{"compound": "Cu2RhSc3", "system": "film, in (10-10) orientation,, ~8 Å thick ({211} of the parent cubic lattice)", "method": "r2SCAN meta-GGA", "WF [eV]": 3.43}
{"compound": "alpha-TcCl3", "system": "point defect Te_Cl (site 2 of 3), on 1 of 18 sublattice sites", "method": "rVV10", "remark": "doubtful: it relaxed to a cell whose proportions differ from the given one's by over 8%", "total magnetization of the cell [Bohr magnetons]": 1, "largest local magnetic moment (spin contribution) [Bohr magnetons]": 0.502}
{"compound": "SrScP", "space_group": "P4/nmm", "system": "(100) surface, 10.4 Å film", "method": "HSE06 hybrid DFT", "theoretical energy gap [eV]": 0.00}
{"compound": "tetragonal Ga3InPt4Y2", "space_group": "P-4m2", "system": "neutral point defect In_Pt (site 2 of 3), 30-atom supercell, referenced to the pure elements", "method": "MS-PBEl", "remark": "doubtful: it includes the strain energy of another functional's geometry", "E_f [eV]": 1.77}
{"compound": "monoclinic Sr6SeTe5", "space_group": "C2/m", "system": "neutral point defect Se_Te (site 3 of 3), periodic cell with 36 atoms", "method": "HSE06 hybrid DFT", "theoretical widest gap in the density of states around EF [eV]": 2.576, "theoretical HOMO-LUMO energy gap ΔEHL [eV]": 2.576}
{"compound": "orthorhombic Pd3NiCo2Ti6", "space_group": "Cmmm", "method": "r2SCAN meta-GGA", "density of states within about 0.4 eV of the Fermi energy [states/eV per atom]": 1.143, "isotropic shear modulus μ (Hill approximation) [GPa]": 47.33, "E_Hill [GPa]": 130.2, "Poisson's ratio νH in the Hill approximation": 0.376, "polycrystalline longitudinal elastic wave velocity vl [km/s]": 5.572, "aggregate shear-wave velocity VS [km/s]": 2.485}
{"compound": "tetragonal PtIr3Sr4Si4", "space_group": "I-42m", "method": "PET-MAD-S 1.6 (machine-learned potential)", "E_form [eV per atom]": -0.80}
{"compound": "tetragonal ScGeO", "space_group": "P4/nmm", "system": "(100) surface plane, 3.7 Å thick", "method": "r2SCAN meta-GGA", "WF [eV]": 4.24}